Formula, Space group, Functional, Energy above the convex hull [meV per atom], Cohesive energy of the solid [eV/atom], ρ [g/cc], Formation enthalpy with spin-orbit coupling [eV/atom]
Cs2Rb2HgP2, R-3m, r²SCAN+rVV10, 10, 2.05, 4.01, -0.485